First-principles data

DFT-LDA run on IrMoO4 (Cmmm), pressure: 15 GPa (remark: not the ground state) finished: net magnetization = 0.05 μB/atom
rSCAN run on CrMn2AlN (P4/mmm) finished: net magnetization = 0.72 μB/atom